Simulation summary

| compound | symmetry | system | functional | remark | result | lab value |
|---|---|---|---|---|---|---|
| Mg2HgZn3S6 | Cm | neutral S vacancy (next to 1 Hg, 2 Mg and 1 Zn), 36-atom cell, from the pure elements | DFT (r2SCAN) | - | energy of formation 2.52 eV | - |
| SrBi2HfS6 | R3 | - | hybrid DFT (HSE06) | - | calculated bandgap 2.33 eV | - |
| LaYBi | P4/nmm | (100) surface, 11.5 Å film | DFT (r2SCAN) | - | surface formation energy 0.95 J m-2 | - |
| FeCo2Pt5Ni2 | P2/m | (1 1 0) slab, 9.2 Å film | hybrid DFT (HSE06) | doubtful: it includes the strain energy of another functional's geometry | surface formation energy 1.95 J m-2 | - |
| MgBe3Ge4P8 | C2 | - | MACE-MPA-0 (machine-learned potential) | - | mean atomic volume 18.8 Å^3/atom | - |
| BaCaHgBi2 | Cmc2_1 | - | vdW-DF-cx | doubtful: it includes the strain energy of another functional's geometry | formation enthalpy -0.75 eV atom⁻¹ | - |
| L12 TiRh3 | - | (1 1 1) slab, 11.0 Å film | DFT (r2SCAN) | - | calculated bandgap 0.00 eV | bulk TiRh3 (Pm-3m): band gap 0 eV (a metal, no gap) |
| PuRuB4 | Cmmm | - | DFT-PBEsol | not the ground state | electronic DOS in a window of about ±0.4 eV centered on the Fermi energy 0.875 states/eV per atom; DOS spin polarization near EF 69.35 %; largest atomic spin magnetic moment 4.117 μ_B | - |
| LaO3 | Cmcm | (0 0 1) slab, 10.4 Å film | DFT-PBEsol | - | calculated bandgap 0.00 eV | - |
| CuZnAs | P-3m1 | (0001) slab, 7.2 Å film | WC | - | electronic DOS in a window of about ±0.2 eV centered on the Fermi energy 0.434 states/eV per atom | - |
| ordered ZnSn0.5Ge0.5S3 | R3 | - | PBEsol+D3 | doubtful: it includes the strain energy of another functional's geometry | formation energy referenced to the R-3 phases of ZnGeS3 and ZnSnS3 4.200 meV atom⁻¹ | - |
| CaSO | Imm2 | - | hybrid DFT (HSE06) | doubtful: the cell and its end members may not have kept one structure | formation energy referenced to the Immm phases of CaO2 and CaS2 -84.09 meV atom⁻¹ | - |
| CsYMnBr6 | P312 | (11-20) slab, 3.5 Å film | DFT-PBEsol | - | surface formation energy 0.15 J m-2 | - |
| Cd3Hg2ZnSe6 | Pm | Sb substituting for Se (site 5 of 6), 1 in 12 | PBEsol+D3 | doubtful: the moment doesn't fit the electron count, so bands are partly filled on this k-mesh | M_tot per cell 0.579 μ_B; largest atomic spin magnetic moment 0.223 μ_B | - |
| WO3 | P4/nmm | La substitutional on W (La_{W}), 1 in 8 | DFT-PBEsol | doubtful | calculated largest eigenvalue gap in the neighborhood of the Fermi level 0.902 eV | WO3 (P21/c): band gap 2.8 eV (n-type) |
| ordered Hf0.75Ti0.25O2 | P-43m | neutral interstitial Ti (Ti_{i}), 24-atom cell | hybrid DFT (HSE06) | - | calculated largest eigenvalue gap in the neighborhood of the Fermi level 3.120 eV; calculated HOMO-LUMO energy gap ΔEHL 1.296 eV | - |